Simulation summary

monoclinic Na2In4ICl5 (space group C2/m) was studied in WC (remark: doubtful: it includes the strain energy of another functional's geometry), where its energy of mixing from NaIn2I3 and NaIn2Cl3 in the Immm structure equals 1.976 meV/atom.